r2SCAN+D3(BJ) predicts that AlLu3C2F4 in Cm, monoclinic (cell parameters taken from Lu3ScC2F4) has a calculated lowest direct band-gap energy E_dir of 1.969 eV.

SevenNet-l3i5 (machine-learned potential) predicts that Ni2RuCo3Sc6 in I4mm, tetragonal has a B_0 of 123 GPa.